| Formula | Case | Functional | Remark | Result |
|---|---|---|---|---|
| MoCl5* → MoCl4* + Cl* on Mo(321) precovered with 7.2 CO/nm² | 1.11 nm² cell | harmonic transition-state theory on rev-vdW-DF2 | this method missed its lab check on clean surfaces' barriers; the layer rearranges into a higher form than its reference, and a lower one may exist; any barrier to entering the layer is left out; may be too fast, as any rise to the separated fragments isn't counted | log10 of the reactive uptake coefficient at 300 °C, excluding site blocking by the layer 0.0 |
| non-crystalline In–Ga–Zn oxide with [In]:[Ga]:[Zn] = 1:1:2 | In atom (bonded to 5 O; 3.88 Å from the defect) at an O vacancy holding two H (charge +2; as one H on metal and a hydroxyl; the missing O was bonded to 1 Ga and 2 Zn; nearest metals Ga at 1.9 Å, Zn at 2.0 Å, Zn at 2.5 Å, Ga at 3.3 Å and Zn at 3.4 Å) | r2SCAN | not checked against measurements; a learned potential made the glass; without the cell's charged background, about 0.2 eV higher per unit of positive charge; with the core hole its sign may differ | initial-state In 1s core-level shift (CLS) from the mean In binding energy in the defect-free film 0.41 eV; In 1s binding energy shift in the initial-state approximation, relative to the same atom without the defect 0.11 eV |
| amorphous-phase InGaZnO4 | O atom (of those within 4 Å) whose 1s level changes most at an O vacancy (charge +2) | r²SCAN with a full core hole | such values missed their lab check; a learned potential made the glass; some sites include a lasting rearrangement of the glass | site-averaged O K-edge onset shift ΔE_onset for O bonded to 1 In and 2 Ga (7 sites, relative to the same atom in the defect-free cell) 0.13 eV; O K-edge XAS onset shift versus the same atom in the defect-free cell, averaged over 8 sites with 1 In, 1 Ga and 1 Zn neighbours -0.13 eV; O K-edge XAS onset shift versus the same atom in the defect-free cell, averaged over 11 sites with 1 In, 1 Ga and 2 Zn neighbours 0.05 eV |
| amorphous In-Zn oxide (In:Zn = 2:1) | In atom (bonded to 5 O; 3.94 Å from the defect) at interstitial H (charge +1; as a hydroxyl; nearest metals In at 2.6 Å, In at 2.6 Å, In at 2.9 Å, In at 3.4 Å and In at 3.5 Å) | HSE06 on r²SCAN geometries | such values missed their lab check, which had only other elements; a learned potential made the glass | C_Q(¹¹⁵In) -165 MHz |
| near-interface Ge dangling-bond defect backed by one Ge and two Si at SiO2 on relaxed Si0.5Ge0.5(001) | 0.9 Å into the Si0.5Ge0.5 from interface 1, total charge 0, reaction: Ge• + H2S → Ge-SH + H | HISS | one path at one site in one model; the released atom ends up bonded, not free; not checked against measurements | forward energy barrier 0.84 eV; barrier height for the reverse reaction 0.45 eV; energy difference between final and initial states, E_f − E_i 0.39 eV |
| Si-H bond of SiH3-H broken by aqueous HF2⁻ in the presence of NH4⁺ | 3 further explicit waters, etchant at 1 mol/L, its parts already together, associative path | r²SCAN-D4/SMD//B3LYP-D4 | this method missed its lab check; the change with temperature is unreliable | decadic logarithm of the Eyring–Polanyi rate per bond in s⁻¹ at 80 °C with the pre-formed etchant complex at 1 mol dm⁻³ 1.8 |
| Mg substituting for Nb in amorphous NbN | mean over sites | r2SCAN | not checked against measurements; a learned potential made the glass | substitution energy with bulk Mg and bulk Nb as reference states 0.53 eV |
| Cu2O(111) (clean surface) | C atom (in C8H21N2Si; bonded to 2 H, N and C; one of 4 alike) of reacted SiH2(NEt2)2 (split into C8H21N2Si (on Cu and O) and H (on Cu)), coverage 0.81 per nm² | HSE06 ΔSCF on r²SCAN+rVV10 geometries | not checked against measurements; another termination may be more stable; the surface is metastable, as it has a lower form; includes a rearrangement of the slab; other products may be lower | C 1s core-level shift (CLS) vs. gas-phase BDEAS C bonded to 2 H, N and C 0.56 eV |